With WC, we obtain for Cd₂TeS (#115) (remark: doubtful: it includes the strain energy of another functional's geometry) an energy of mixing from CdTe and CdS in the F-43m structure of 38.07 meV/atom.